Calculated properties

Calculations on substitutional niobium on the silicon site in thortveitite-type Y2Si2O7 (on 1 of 6 sublattice sites) with DD-PBE0 yield a computed max. energy gap near EF of 4.076 eV, a computed HOMO-LUMO gap of 3.640 eV, a total spin moment ms of the cell of 1 μ_B and a maximum local spin moment of 0.486 μ_B.
With MACE-MPA-0 (machine-learned potential), we obtain for a neutral Y vacancy in Y3Fe4Ga4 [I-42m] (33-atom cell, from the pure elements) a formation enthalpy of 2.52 eV.
Calculations on scheelite CaWO4 with SCAN yield a computed max. energy gap near EF of 4.632 eV and a computed HOMO-LUMO gap of 4.632 eV.
With TM, we obtain for an atomically thin sheet of InSbS2Se [P21/m] (2L) a computed energy band gap of 1.57 eV.